Calculated properties

We ran PBEsol on Si: the Si(001) surface with 1 B, 1 P and 3 H added, and 1 Si removed, structure 754ccd and found that its energy from the start is -1.41 eV.